Crystal, Symmetry, System, Functional, Remark, Result
TiAl3, I4/mmm, interstitial H diffusion, r2SCAN+rVV10 on rescaled r2SCAN geometries, not checked against measurements, "Em (3D diffusion, without ZPE) 0.99 eV; energy barrier to diffusion in 3D with zero-point vibrational energy from r2SCAN 0.97 eV"
Si(111) surface with each topmost Si atom capped by a single CH3, -, "etch step (*Si)3Si(CH3) + H2O(g) → (*Si)2Si(CH3)(OH) + *SiH (H2O breaking the Si-Si back bond), 1.15 nm² supercell", HSE06-D3(BJ)//r2SCAN+rVV10 with a ωB97M-V cluster correction, not checked against measurements, initial-state adsorption energy Ead (negative for binding) -0.10 eV; reaction energy from separated reactants to product 0.70 eV
CoSi2, Fm-3m, "free-standing 3.01 nm thick (110) film, 16 atomic layers, 300 K, current along [1-10]", RPBE on rescaled r2SCAN geometries, not checked against measurements, ballistic conductance divided by width (Gb/W) 27.0 G₀/nm; Sharvin conductance per unit cross section GSh/A 0.688 ×10¹⁵ S/m²; ballistic conductance per area normalized to the bulk value 0.878; σ/σ_bulk in the constant relaxation time approximation with τ = τ_bulk 0.751
amorphous InGaZnO4, -, "Ga atom (bonded to 6 O at 1.92 to 2.23 Å), defect-free, quenched sample 6", DFT-r2SCAN, such values missed their lab check; a learned potential made the glass, ⁷¹Ga QCC (C_Q) 11.7 MHz; η (EFG) 0.53